DFT-HSE06 predicts that TaNb2C3 (P4/nmm, tetragonal) has an average DOS within approximately ±0.4 eV of the Fermi level of 0.270 states/eV per atom.